Al4 Mo2 Y1 [I4/mmm, tetragonal] by MACE-MPA-0 (machine-learned potential) → bulk elastic modulus 128 GPa
WC-type VN by r²SCAN → bulk elastic modulus 356 GPa [measured: VN (B1, Fm-3m): bulk modulus 268 GPa (film on MgO substrate)]
Ge1 I4 Li2 [C2/m, monoclinic] by PBEsol → bulk elastic modulus 20 GPa
C1 Hf1 Zr5 [Cm, monoclinic] by PBEsol → bulk elastic modulus 110 GPa
Al2 In1 Mg2 Rh1 [C2/m, monoclinic] by PBEsol → bulk elastic modulus 88 GPa
As1 Cu1 S2 [Pnma, orthorhombic] by PBEsol → bulk elastic modulus 53 GPa
Nb1 Pd1 Ta1 [P4/nmm, tetragonal] by PET-MAD-S 1.6 (machine-learned potential) → bulk elastic modulus 153 GPa
Br1 H1 Hf1 Te1 [R3m, rhombohedral] by rev-vdW-DF2 → bulk elastic modulus 41 GPa
ScPtPdIn [F-43m] by MACE-MPA-0 (machine-learned potential) → bulk elastic modulus 120 GPa
As8 Ca3 Ga4 Sr3 [C2, monoclinic] by PBEsol → bulk elastic modulus 49 GPa
F3 N1 O4 Sn3 [R3, rhombohedral] by SevenNet-l3i5 (machine-learned potential) → bulk elastic modulus 10 GPa
Al1 Ga1 S3 [R32, rhombohedral] by PBEsol → bulk elastic modulus 99 GPa
KInSTe [Cc] by PBEsol → bulk elastic modulus 19 GPa
LaSc2InN [P4/mmm] by PBEsol → bulk elastic modulus 93 GPa
VAg3Cu2 [P4/mmm] by PET-MAD-S 1.6 (machine-learned potential) (remark: not the ground state) → bulk elastic modulus 123 GPa
Al1 Ir1 Ti1 W1 [F-43m, cubic] by PBEsol → bulk elastic modulus 225 GPa
Ir1 Ta1 Zn1 [Imm2, orthorhombic] by PBEsol → bulk elastic modulus 238 GPa
Lu2ZrInO [P4/mmm] by MACE-MPA-0 (machine-learned potential) → bulk elastic modulus 96 GPa
Ge3 O8 Sn1 [P2/m, monoclinic] by PBEsol → bulk elastic modulus 220 GPa
In4AlAs2Sb3 [Cm] by PBEsol → bulk elastic modulus 49 GPa
Cs1 Ir1 S2 [R-3m, rhombohedral] by PBEsol → bulk elastic modulus 78 GPa
Ga1 Ir1 Nb1 [P-62m, hexagonal] by PBEsol → bulk elastic modulus 233 GPa
Al2 Ba1 Sr1 [Amm2, orthorhombic] by HSE06 → bulk elastic modulus 25 GPa
SrGe4O9 [C2] by HSE06 → bulk elastic modulus 125 GPa